DFT results

Within DFT-LDA, polar orthorhombic (Pca21) HfO2 with Ca on 6.25% of the cation sites and W on 6.25% of the cation sites (stress-free, one quasi-random Hf28Ca2W2O64 cell, single domain, axis 1 the long one and 3 along the polarization as counted from fluorite) (remark: not checked against measurements) is found to have a piezoelectric constant e33 of -1.48 C/m², a piezoelectric constant e31 of -1.44 C/m², a piezoelectric constant e32 of -1.34 C/m², a piezoelectric constant e15 of -0.15 C/m² and a piezoelectric constant e24 of 0.72 C/m².

polar orthorhombic (Pca21) ZrO₂ with Sc on 6.25% of the cation sites and H on 3.12% of the anion sites (fully relaxed, one Zr₃₀Sc₂O₆₂H₂ special quasirandom structure (SQS), single-domain, x_1 along the long axis and x_3 along P, with P referenced to fluorite) was studied in r2SCAN meta-GGA (remark: not checked against measurements), where its piezoelectric constant e33 equals -1.29 C/m², its piezoelectric constant e31 equals -1.77 C/m², its piezoelectric constant e32 equals -1.78 C/m², its piezoelectric constant e15 equals -0.29 C/m² and its piezoelectric constant e24 equals 0.64 C/m².